{"formula": "ordered Fe₃Al₀.₅Ga₀.₅", "sg": "No. 38", "xc": "DFT-PBEsol", "DOS near EF (about ±0.4 eV) [states/eV per atom]": 0.862, "spin polarization P close to the Fermi level [%]": -8.85, "highest spin moment of any atom [μB]": 2.149, "ΔH_mix relative to Fe₃Ga (P63/mmc) and Fe₃Al (P63/mmc) [meV per atom]": 2.548}
{"formula": "Hf2Nb2CN2", "sg": "Imm2", "xc": "PET-OMAD-S (machine-learned potential)", "bulk modulus B [GPa]": 229}
{"formula": "ordered Zr₀.₅Ti₀.₅As", "sg": "No. 160", "case": "neutral Zr antisite on the As site (Zr_As) (6-fold site), supercell size: 28 atoms, reference: pure elements", "xc": "SevenNet-0 (machine-learned potential)", "formation enthalpy [eV]": 3.56}
{"formula": "Rh4Zn2SnSi", "sg": "P4/mmm", "case": "neutral Rh vacancy, 32-atom cell", "xc": "DFT-PBEsol", "DOS near EF (about ±0.4 eV) [states/eV per atom]": 0.335}
{"formula": "LaH₂Cl", "sg": "No. 166", "xc": "DFT (LDA)", "conduction-band effective mass [m_e]": 2.69}
{"formula": "PbSn₂SSe₂(1 1 0) slab", "sg": "No. 139", "case": "8.9 Å thick film", "xc": "DFT-PBEsol", "mean NN distance [angstrom]": 2.864, "film thickness (nucleus to nucleus) [angstrom]": 5.762, "separation of the closest pair of atoms [angstrom]": 2.830}
{"formula": "ordered ScAs₀.₅Sb₀.₅(11-20) slab", "sg": "No. 166", "case": "7.9 Å thick film", "xc": "DFT (r2SCAN)", "surface energy γ [J/m^2]": 1.21}
{"formula": "Na₂CoSnO₄", "sg": "No. 10", "case": "Cl substituting for O (Cl_O) (3-fold site), 1 out of 16", "xc": "DFT (r2SCAN)", "energy of substitution [eV]": 2.81}